DFT results

YSI (Pmmn, No. 59) by DFT-LDA (remark: doubtful) => hole effective mass (harmonic mean over directions) 0.519 m_e
BiIn3Sb2Te9 (Cm, No. 8), nanosheet, number of layers: 1 by rev-vdW-DF2 (remark: doubtful) => ionization energy 5.19 eV
RbH3O2 (Cmc21) by DFT-LDA => theoretical maximum gap around the Fermi energy 4.042 eV, theoretical electronic gap between occupied and empty levels 4.042 eV
Hf2WIrO8 (Cmmm, No. 65), V_O[0] (next to 2 Hf and 1 Ir), 24-site supercell, all Δμ = 0 relative to the elemental phases by GAM (remark: doubtful) => ΔE_f 4.12 eV